S at the Σ19 (116)[1-10] symmetric tilt grain boundary in bcc Mo (one solute atom per 0.61 nm²) was studied in RPBE (remark: the same calculation in r2SCAN missed its lab check), where its min E<sub>seg</sub> vs. substitutional solute in bulk Mo (E<sub>seg</sub> < 0: segregation favored) equals -2.96 eV.